Calculated properties

crystal & symmetry & case & functional & result \\
\hline
Zr8N2O3 (110) surface & #12 & 11.0 Å thin film & HSE03 & WF 3.09 eV \\
AuAgCuIn3 & #12 & - & DFT-PBEsol & mean density of states in a window of roughly ±0.4 eV centred on EF 0.324 states/eV per atom \\